First-principles data

r2SCAN ΔSCF on r2SCAN+rVV10 geometries run on clean GaAs(110), surface As atom (bonded to 3 Ga, and to Mo of the adsorbate; 0.2 Å below the adsorbate-free surface's top heavy atom) beside intact adsorbed MoF6, θ = 0.74 nm⁻² (remark: its lab check passed, but had no case like this; its calibration, in a metal, may not carry over) finished: As 3d5/2 core-level binding energy (CLBE, from the surface's pre-adsorption vacuum level, aligned to one measured peak) = 45.93 eV